Computed values

DFT-HSE06 predicts that Be on Ga's site next to Ge on Ga's site in β-Ga2O3 [C2/m] (charge +1, spin 1/2, on the Ga site with 4 O at a mean 1.84 Å and the Ga site with 4 O at a mean 1.84 Å, about C1 symmetry, nucleus: Ga with 6 O at 1.91 to 2.09 Å, 2.09 Å from the atom with the most spin) has a C_Q(⁶⁹Ga) of -19.3 MHz, an EFG asymmetry (V_xx − V_yy)/V_zz of 0.80, an atomic spin population (Voronoi partitioning) of -0.007 electrons, an integrated s spin density inside the atomic PAW sphere of -0.003 electrons, a p-orbital spin population in the atom's PAW sphere of -0.006 electrons and a d-orbital spin population in the atom's PAW sphere of -0.001 electrons.